Calculated properties

AgCrCuF6 [P42nm, no. 102] by r²SCAN -> net magnetization 0.2 μ_B/atom
glaserite-type K3LuO8V2 by r²SCAN -> net magnetization 0.0 μ_B/atom
EuIr4P4 [P42/nmc, no. 137] by PBE+U -> net magnetization 0.8 μ_B/atom
MnCoPd2 [Pmmm] by r²SCAN -> net magnetization 1.7 μ_B/atom
Co2HfO8W [Amm2, no. 38] by GGA-PBE (remark: not the ground state) -> net magnetization 0.7 μ_B/atom
Ba2FeTeO6 [P4/mmm], P4/mmm order with 33% unlike pairs by GGA-PBEsol -> net magnetization 0.4 μ_B/atom
cobalt chloride, nanosheet by PBE+U -> net magnetization 1.0 μ_B/atom
HfFe4Al8 [I4/mmm] by GGA-PBE -> net magnetization 0.4 μ_B/atom
Fe2O6SrZr [P4/mmm, no. 123], under 8 GPa by GGA-PBEsol -> net magnetization 0.3 μ_B/atom
C3Fe17Sc2 [R-3m, no. 166], -1.2% [0001] uniaxial strain by revPBE -> net magnetization 1.3 μ_B/atom
Cu2CoMn3O8 [P2/c] by r²SCAN -> net magnetization 0.7 μ_B/atom
AsFeGaMn [P21, no. 4], biaxial ε∥ = +2.25%, (010) plane by r²SCAN -> net magnetization 1.1 μ_B/atom
Cs2Ni3HfF12 [R-3m] by PBE+U -> net magnetization 0.1 μ_B/atom
PtNi2Fe3 [P3m1] by GGA-PBE -> net magnetization 1.7 μ_B/atom
T′-praseodymium cuprate [I4/mmm, no. 139], biaxial ε∥ = +1.6%, (001) plane by r²SCAN -> net magnetization 0.5 μ_B/atom
Co6NbTi [P-6m2, no. 187], +0.75% shear deformation between [0001] and [1-100] by revTPSS -> net magnetization 0.0 μ_B/atom